Simulation summary

Calculations on a C atom occupying a S lattice site in molybdenite (MoS2) (P63/mmc) (2H polytype, at the measured lattice, charge -2, atom: Mo with 1 C at 2.02 Å and 5 S at 2.42 Å, 2.0 Å from the defect) with r2SCAN ΔSCF (remark: such values missed their lab check, which had only other elements) yield a core-level Mo 3d binding-energy shift (relative to the perfect crystal) of -1.06 eV, an initial-state part of the Mo 3d shift (relative to the perfect crystal) of -1.10 eV and a final-state (screening) part of the Mo 3d shift (relative to the perfect crystal) of 0.04 eV.
Calculations on a Mo atom (bonded to 1 H at 1.89 Å, 1 O at 2.14 Å and 6 Mo at 2.61 to 3.21 Å; bonded to the added H; in the electrode's outer plane) at interstitial H (1.1 Å outside the electrode's outer plane) in a stack of amorphous Al2O3 between Mo(110) electrodes with 6.2 more O per nm² with LAK ΔSCF on r2SCAN geometries (remark: atoms' shifts narrowly missed their lab check; one small model of the interface; the stack has a lower, rebuilt form) yield a core-level Mo 3d binding-energy shift (relative to the same atom without the defect) of 0.11 eV.